First-principles data

Compound & Space group & Method & Result \\
\hline
Pb2Mg2S3Se & Pmm2 & AM05 & hole eff. mass (directional harmonic avg.) 0.543 m_0 \\
BaSrCa$_2$O$_4$ & Cmmm, #65 & SCAN+rVV10 & hole eff. mass (directional harmonic avg.) 1.077 m_0 \\
NaGeNO & Pmmn & mTASK & hole eff. mass (directional harmonic avg.) 0.687 m_0 \\
CaGa$_2$SiP$_3$N & Cm, #8 & PBEsol & hole eff. mass (directional harmonic avg.) 0.564 m_0; G$_{VRH}$ 40.49 GPa; E$_{VRH}$ 103.5 GPa; maximum zone-centre vibrational frequency of the computational cell 802.2 cm⁻¹; VRH Poisson's ratio 0.279; v$_L$ (polycrystal) 6.045 km/s \\